crystal	case	method	remark	log10 of the rate constant of the reaction from the adsorbed state in s⁻¹ (250 °C)
a-SiO₂ (4.1 OH/nm²)	reaction O-H* + Ru(chd)(CO)3 → O-Ru(CO)3(chd·H)* (Ru(chd)(CO)3 = tricarbonyl(1,3-cyclohexadiene)ruthenium) at a full inhibitor layer of acetic acid (bound by AcOH + OH* → C2H3O2* + H2O; 3.4 per nm²), less one molecule per cell,, 1.45 nm² supercell, gas pressure 10 Pa	transition-state theory on HSE06-D3(BJ)//r²SCAN+rVV10	not checked against measurements; an unconfirmed saddle; one patch of a glass that a learned potential made; the slab has a lower form; with estimated vibrations	-1.9